Computed values

| Compound | Symmetry | Theory | Remark | Energy relative to the ordered Cmcm structure [meV/atom] |
|---|---|---|---|---|
| AgNCO | Pm | sX-LDA | doubtful: it includes the strain energy of another functional's geometry | 44.01 |